Calculated properties

compound & space group & system & method & result \\
\hline
wurtzite gallium nitride & P63mc, #186 & Ir atom occupying a Ga lattice site (IrGa), charge state +1, total spin 1/2, point group approx. Cs & r2SCAN on HSE06 geometries & total spin population on the Ga atoms 0.06 electrons; total spin population on the Ir atoms 0.55 electrons; total spin population on the N atoms 0.39 electrons \\
β-gallium(III) oxide & C2/m, #12 & Ti atom occupying a Ga lattice site next to a Li atom occupying a Ga lattice site (TiGa–LiGa), charge state 0, total spin 1/2, Ga sites with CN = 4 (avg. Ga–O 1.84 Å) and CN = 6 (avg. 2.00 Å), point group ≈ C1 & DD-PBE0 on HSE06 geometries & total spin population on the Ga atoms -0.02 electrons; total spin population on the Li atoms 0.00 electrons; total spin population on the O atoms 1.02 electrons; total spin population on the Ti atoms 0.00 electrons \\